Simulation summary

reaction Ir(EtCp)(chd)* + O* → Ir(EtCp)* + cyclo[CH(O)CHCH2CH2CHCH]* on Ir(211) precovered with 7.7 O per nm², 1.82 nm² cell, chd: 1,3-cyclohexadiene
functional: RPBE//rev-vdW-DF2
remark: an adsorbate's ring lies on the surface, and has nearly left its metal; the barrier may be too high, as the path starts above the reactants' lowest state; the path may rise further; only an estimate, as no saddle converged; further bonds break past the saddle
transition-state energy relative to the separately adsorbed reactants: 0.46 eV

step HCl* + O* → OH* + Cl* on Ru(0001) with a preadsorbed O coverage of 9.8 nm⁻², surface cell area 1.02 nm²
functional: RPBE//rev-vdW-DF2
transition-state energy relative to the separately adsorbed reactants: 0.15 eV
transition-state energy relative to the separately adsorbed products: 0.68 eV

surface reaction CH2CH(ads) + O(ads) → C2H2(ads) + OH(ads) on Rh(100)
functional: optB88-vdW//rev-vdW-DF2
remark: the same calculation in rev-vdW-DF2 missed its lab check; a lower path, on which other bonds change too, may exist
transition-state energy relative to the separately adsorbed reactants: 1.20 eV